Simulation summary

We ran DFT (r2SCAN) on interstitial Ag in HfO4Zr (space group Cmmm) (remark: this charge state isn't settled) and found that its distance from the Ag atom to its nearest neighbour, O (charge -4) is 2.22 Å and its distance from the Ag atom to its nearest neighbour, O (charge -5) is 2.23 Å.